First-principles data

Formula & Space group & Method & Total magnetic moment per atom [Bohr magnetons per atom] \\
\hline
LiCuCdGeS₄ & I4̄, #82 & HSE06+D3 & 0.0 \\
Sc₃ZrP₄ & Pm3̄m, #221 & r²SCAN+rVV10 & 0.0 \\
HfZr₂N₄ & Cmcm, #63 & HSE06 & 0.0 \\
Sr₉Sb₂Te₆ & P4̄m2, #115 & r²SCAN+rVV10 & 0.0 \\
UMnPt₆ & P4/mmm, #123 & r2SCAN & 0.7 \\
BeGaAlGeN₄ & I4̄, #82 & r2SCAN & 0.0 \\
Ni₂AlSi₃ & Pn3̄m, #224 & r2SCAN & 0.0 \\
NaLiS3 & P-1 & r2SCAN & 0.0 \\